{"formula": "Ti adatom on free-standing monolayer SnO", "xc": "HSE06", "remark": "the same atoms are lower as another defect; such sites, shapes and spins missed their lab check", "Ti–Sn bond length to the nearest neighbor (q = -1) [Å]": 2.87, "Δz of Ti above the outermost atomic plane (q = -1) [Å]": 1.85, "Q_B(Ti) at q = -1 [e]": 0.54, "total magnetic moment (spin only) in charge state -2 [Bohr magnetons]": 4, "Ti–Sn bond length to the nearest neighbor (q = -2) [Å]": 2.95, "Δz of Ti above the outermost atomic plane (q = -2) [Å]": 2.01}